{"formula": "Ge (110) (Fd-3m)/InN (11-20) (P6_3mc) interface, lattice match 4", "xc": "r2SCAN+rVV10", "work of separation [J/m^2]": 1.63, "shortest nearest-neighbor distance across the interface [Å]": 1.95, "interface dipole [eV]": 0.0386}
{"formula": "GaAs0.3125Sb0.6875/AlAs0.25Sb0.75 on Al0.5625Ga0.4375Sb(001)", "xc": "HSE06 + spin-orbit coupling", "E_c(AlAs0.25Sb0.75) - E_c(GaAs0.3125Sb0.6875) [eV]": 0.624, "E_v(GaAs0.3125Sb0.6875) - E_v(AlAs0.25Sb0.75) [eV]": 0.487, "theoretical band gap E_g of GaAs0.3125Sb0.6875 [eV]": 0.227, "theoretical band gap E_g of AlAs0.25Sb0.75 [eV]": 1.34}
{"formula": "Sr2Nb2O7 (010) (Cmc2_1)/Si (110) (Fd-3m) interface, lattice match 2", "xc": "r2SCAN+rVV10", "work of separation [J/m^2]": 1.32, "shortest nearest-neighbor distance across the interface [Å]": 1.72, "interface dipole [eV]": -1.10}
{"formula": "HfS3 (001) (P2_1/m)/Al2O3 (01-12) (R-3c) interface, lattice match 2", "xc": "r2SCAN+rVV10", "work of separation [J/m^2]": 0.414, "shortest nearest-neighbor distance across the interface [Å]": 2.93, "interface dipole [eV]": -0.619}
{"formula": "OsP2 (101) (Pnnm)/GaAs (110) (F-43m) interface, lattice match 2", "xc": "r2SCAN+rVV10", "work of separation [J/m^2]": 1.48, "shortest nearest-neighbor distance across the interface [Å]": 2.33, "interface dipole [eV]": 0.393}
{"formula": "OsP2 (101) (Pnnm)/LaOF (100) (P4/nmm) interface, lattice match 2", "xc": "r2SCAN+rVV10", "work of separation [J/m^2]": 1.09, "shortest nearest-neighbor distance across the interface [Å]": 1.64, "interface dipole [eV]": 2.41}
{"formula": "Al (111) (Fm-3m)/BAs (110) (F-43m) contact", "xc": "r2SCAN+rVV10 with HSE06 band edges", "remark": "this method failed a lab check: a barrier's change between two metals on one substrate", "Schottky barrier height for electrons [eV]": 1.32, "Schottky barrier height for holes [eV]": 0.433}
{"formula": "BaTiF6 (11-20) (R-3m)/InI (010) (Cmcm) interface", "xc": "r2SCAN+rVV10", "work of separation [J/m^2]": 0.233, "shortest nearest-neighbor distance across the interface [Å]": 2.91, "interface dipole [eV]": 0.141}
{"formula": "GaN covered by a-Sc0.7Er0.3O1.5", "xc": "r2SCAN with hybrid band edges", "remark": "a learned potential made the glass; 4f levels left out", "hole injection barrier [eV]": 1.06}
{"formula": "Fm-3m CoSi2(111) on C2/c LuNbO4(22-1)", "xc": "r2SCAN+rVV10", "shortest nearest-neighbor distance across the interface [Å]": 1.69, "interface dipole [eV]": 1.03}
{"formula": "ZnGa2O4 (110) (Fd-3m)/ZnTe (110) (F-43m) interface", "xc": "r2SCAN+rVV10", "work of separation [J/m^2]": 0.913, "shortest nearest-neighbor distance across the interface [Å]": 1.97, "interface dipole [eV]": 0.0711}
{"formula": "F-43m AlP(110) on Fm-3m CaF2(110)", "xc": "r2SCAN+rVV10", "work of separation [J/m^2]": 1.25, "shortest nearest-neighbor distance across the interface [Å]": 1.82, "interface dipole [eV]": 3.41}
{"formula": "MgAl2O4 (110) (Fd-3m)/NiFe2O4 (010) (Imma) [spinel (110)], lattice match 2", "xc": "r2SCAN+rVV10 with HSE06 band edges", "E_v(MgAl2O4) - E_v(NiFe2O4) [eV]": -1.50, "E_c(MgAl2O4) - E_c(NiFe2O4) [eV]": 3.26}
{"formula": "PtSeS on SnSb2Te4", "xc": "r2SCAN+rVV10 with HSE06 band edges", "remark": "this method failed a lab check: barrier for holes", "E_v(SnSb2Te4) - E_v(PtSeS) [eV]": 1.36}
{"formula": "AlInN2 (110) (Pmc2_1) [wurtzite (10-10)]/Li2O (111) (Fm-3m), lattice match 2", "xc": "r2SCAN+rVV10 with HSE06 band edges", "E_v(AlInN2) - E_v(Li2O) [eV]": 1.35, "E_c(AlInN2) - E_c(Li2O) [eV]": -2.80}
{"formula": "LiI (110) (Fm-3m)/Cu2SnS3 (010) (Cc)", "xc": "r2SCAN+rVV10 with HSE06 band edges", "E_v(LiI) - E_v(Cu2SnS3) [eV]": -1.17, "E_c(LiI) - E_c(Cu2SnS3) [eV]": 3.19}
{"formula": "Mo0.75W0.25Se2 on PtS2", "xc": "r2SCAN+rVV10", "binding energy per unit area [meV/Å²]": 16.2, "vdW gap width [Å]": 3.45, "interface dipole [eV]": -0.101}
{"formula": "Im-3m Fe(110) on I-42d CuInSe2(110)", "xc": "r2SCAN+rVV10", "remark": "this method failed a lab check: work of separation", "work of separation [J/m^2]": 1.98}
{"formula": "SrCaSn (001) (Pnma)/BeO (10-10) (P6_3mc)", "xc": "r2SCAN+rVV10 with HSE06 band edges", "E_v(SrCaSn) - E_v(BeO) [eV]": 5.36, "E_c(SrCaSn) - E_c(BeO) [eV]": -3.61}
{"formula": "Si2CN4 (100) (Aea2)/AgInTe2 (001) (I-42d) interface", "xc": "r2SCAN+rVV10", "work of separation [J/m^2]": 0.448, "shortest nearest-neighbor distance across the interface [Å]": 2.10, "interface dipole [eV]": -0.269}
{"formula": "Ni3Sn4 (001) (C2/m)/PdSe2 (001) (Pbca) interface", "xc": "r2SCAN+rVV10", "shortest nearest-neighbor distance across the interface [Å]": 2.33, "interface dipole [eV]": -0.289}
{"formula": "Pd (111)/ML TiS3 contact", "xc": "r2SCAN+rVV10 with HSE06 band edges", "remark": "the sheet didn't stay whole; this method failed a lab check: a barrier's change between two contacts, against spectra", "Schottky barrier height for electrons [eV]": 0.387, "Schottky barrier height for holes [eV]": 0.729}
{"formula": "ZrIr3 (111) (Pm-3m)/TiSe2 (0001) (P-3m1) interface", "xc": "r2SCAN+rVV10", "work of separation [J/m^2]": 1.66, "shortest nearest-neighbor distance across the interface [Å]": 2.52, "Φ(ZrIr3) − Φ(TiSe2) [eV]": -0.620}
{"formula": "FeCo6Ga3(100) surface", "sg": "P2_1/m, no. 11", "xc": "r2SCAN meta-GGA", "specific surface energy [J/m^2]": 1.9}